Calculated properties

Crystal & Space group & Case & Theory & Work function [eV] \\
\hline
Co2FeSi & Fm-3m & (110) surface & r²SCAN & 4.87 \\
YCoRu & Imma & (101) surface & r²SCAN & 2.98 \\
orthorhombic MnIrSi(201) slab & Pnma & - & r²SCAN & 4.48 \\
tetragonal La5As4H(310) slab & I4/m & - & r²SCAN & 2.78 \\
orthorhombic ZrFe4Si2(201) slab & Pnnm & - & r²SCAN & 4.26 \\
orthorhombic Zr3O(100) slab & Cmc21 & - & GGA-PBEsol & 3.13 \\
cubic Pd2HgPb(211) slab & Fm-3m & - & r²SCAN+rVV10 & 4.43 \\
NaNi4O8 & C2/m & (10-1) surface & r²SCAN & 5.66 \\
CoNiB & P4/mbm & (112) surface & r²SCAN & 4.64 \\
rhombohedral Nb15Al3Sn2(10-14) slab & R32 & - & r²SCAN & 3.90 \\
tetragonal CaNi4Si4(310) slab & I4/m & no spin & r²SCAN & 4.15 \\
tetragonal BaSrHfFePN2H(001) slab & P4/nmm & - & r²SCAN & 1.13 \\
TaFe2 & P63/mmc & (10-12) surface & r²SCAN & 4.07 \\
trigonal MnCr2VTe6(11-20) slab & P-31c & - & r²SCAN & 5.25 \\
tetragonal Ta2Mo2C3(001) slab & P4/nmm & - & r²SCAN & 3.41 \\
tetragonal Nb4V12BeSiB8(102) slab & P4/mcc & - & r²SCAN & 4.12 \\